We ran HSE06 on the point defect V_{Mo}^{×} (site 3 of 3) in Mo7Ti (R-3m) (32-atom cell) and found that its near-Fermi-level density of states (DOS, window half-width ≈ 0.4 eV) is 0.527 states/eV per atom.

We ran PBEsol on SrRbSb (P4/nmm) and found that its modulus of rigidity (Hill average) is 7.12 GPa, its Young's modulus E in the Hill approximation is 18.62 GPa, its second-order elastic constant C11 is 30.80 GPa, its second-order elastic constant C12 is 3.45 GPa, its second-order elastic constant C13 is 12.66 GPa and its second-order elastic constant C33 is 27.53 GPa.

We ran HSE06 on a (100) slab of TlHgCl (about 9 Å thick (on the ordered crystal's own axes), with I for the outermost Cl) and found that its calculated lowest direct band-gap energy E_dir is 1.887 eV.

When the point defect Si_{i}^{×} in Ge5Si4C (Cm) (30-atom cell) is calculated with r²SCAN+SOC, the near-Fermi-level density of states (DOS, window half-width ≈ 0.4 eV) is 0.110 states/eV per atom.

When GaNi2S3 (Cc) is calculated with WC, the near-Fermi-level density of states (DOS, window half-width ≈ 0.4 eV) is 0.789 states/eV per atom.

Experiment gives undoped HfSrO3 (cubic perovskite, Pm-3m) a band gap of 6.1 eV. We ran PBE0 on the point defect V_{O}^{×} in HfSrO3 (R-3) (30-atom cell) and found that its calculated widest band gap in the vicinity of the Fermi level is 3.365 eV and its calculated E_gap (HOMO-LUMO) is 2.830 eV.

When AlIn3N2As2 (Pm) is calculated with PBEsol, the near-Fermi-level density of states (DOS, window half-width ≈ 0.4 eV) is 0.112 states/eV per atom.

We ran rVV10 on the point defect Li_{Ta} (site 1 of 2) in 4Hb-TaSe2 (P63/mmc) (1 in 12) and found that its near-Fermi-level density of states (DOS, window half-width ≈ 0.4 eV) is 0.579 states/eV per atom.

We ran LDA on a (111) slab of Tl3Sr (Pm-3m) (16.9 Å film) (remark: doubtful: the cells may differ in a second way, such as a distortion that only some of them made, so their differences needn't come from the stated change) and found that its near-Fermi-level density of states (DOS, window half-width ≈ 0.2 eV) is 0.665 states/eV per atom.

When a (100) slab of AlZn2Cu5 (about 7 Å thick ({110} on the underlying tetragonal axes)) is calculated with PBEsol, the E_vac − EF is 4.48 eV.

We ran OFR2 on a neutral Rb vacancy in RbBe4As3 (P4/mmm) (32-atom cell, from the pure elements) (remark: doubtful: it includes the strain energy of another functional's geometry) and found that its formation enthalpy is 2.04 eV.

We ran r²SCAN on a two-dimensional crystal of V3S2 and found that its near-Fermi-level density of states (DOS, window half-width ≈ 0.4 eV) is 0.728 states/eV per atom.

We ran LDA on a two-dimensional crystal of ScGeTe4 (Cmc21) (2 layers) and found that its E_vac − EF is 5.09 eV.

When the point defect Se_{Pb}^{×} (site 4 of 6) in SnPb6Se4Te3 (Cm) (42-atom cell) is calculated with MGGAC, the calculated widest band gap in the vicinity of the Fermi level is 0.297 eV and the calculated E_gap (HOMO-LUMO) is 0.163 eV.

When a two-dimensional crystal of MoTaSe4 (Pmma) (4 layers) is calculated with HSE06+D3(BJ), the E_vac − EF is 5.70 eV.

When RuIrSr4O8 (Cmmm) is calculated with rVV10, the near-Fermi-level density of states (DOS, window half-width ≈ 0.4 eV) is 0.353 states/eV per atom, the spin polarisation of the electronic states near the Fermi level is -12.39 % and the largest local spin magnetic moment μ_spin is 1.352 μ_B.

When the point defect V_{Mo}^{×} in Mo3S3Br (R-3) (28-atom cell, from the pure elements) is calculated with r²SCAN+D3(BJ), the formation enthalpy is 2.34 eV.

When the (010) surface of NbMo4 (Fmmm) (4.5 Å film) is calculated with LDA, the near-Fermi-level density of states (DOS, window half-width ≈ 0.2 eV) is 0.907 states/eV per atom.

When a (001) slab of Ti6CN3 (P21/m) (8.3 Å film) is calculated with LDA, the calculated E_gap is 0.00 eV.

We ran r²SCAN on the point defect Zn_{Ti} in A15 IrTi3 (8.33% Zn) and found that its near-Fermi-level density of states (DOS, window half-width ≈ 0.4 eV) is 1.088 states/eV per atom.

We ran MACE-MPA-0 (machine-learned potential) on In4Ag2PdLa (R-3m) (remark: without LO-TO splitting) and found that its highest Γ-point phonon frequency is 134 cm-1.

When the point defect Al_{Mn} in MnMg2O3 (Immm) (1 in 6) is calculated with r²SCAN (remark: doubtful: the moment doesn't fit the electron count, so bands are partly filled on this k-mesh), the calculated widest band gap in the vicinity of the Fermi level is 1.286 eV and the calculated E_gap (HOMO-LUMO) is 0.000 eV.

When B2 InYb is calculated with SG4, the near-Fermi-level density of states (DOS, window half-width ≈ 0.4 eV) is 0.478 states/eV per atom.

We ran rev-vdW-DF2 on a (010) slab of ordered AlAs0.4Sb0.6 (Cm) (6.3 Å film) and found that its electron affinity is 5.07 eV.